Computed values

| Formula | System | Functional | Remark | Result |
|---|---|---|---|---|
| bilayer of GaSe-type GaInS2 (S-Ga-In-S from the bottom) on SnSe2 sliding from AbC AbbA to AbC BccB stacking | sites lettered from the bottom, anions in capitals, strained to a common lattice | r2SCAN+rVV10 | not checked against measurements; the shear stress is rough | peak interlayer shear stress (out of AbC AbbA stacking) 305 MPa |
| parallel-oriented WS2 bilayer during a lateral shift of its top layer from AbA BcB to AbA CaC stacking | under a vertical pressure of 2 GPa, sites lettered from the bottom, anions in capitals | optB86b-vdW | not checked against measurements | maximum lateral force per unit area during interlayer sliding 828 MPa |
| bilayer of GaSe-type In2SSe (Se-In-In-S from the bottom) on GaSe-type In2SSe (S-In-In-Se from the bottom) sliding from AbbA BaaB to AbbA CbbC stacking | sites lettered from the bottom, anions in capitals | r2SCAN+rVV10 | not checked against measurements | peak interlayer shear stress (out of AbbA BaaB stacking) 274 MPa |
| bilayer of GaSe-type GaInSe2 (Se-Ga-In-Se from the bottom) on SnSe2 sliding from AbC AbbA to AbC BccB stacking | sites lettered from the bottom, anions in capitals, strained to a common lattice | r2SCAN+rVV10 | not checked against measurements; the shear stress is rough | peak interlayer shear stress (out of AbC AbbA stacking) 330 MPa |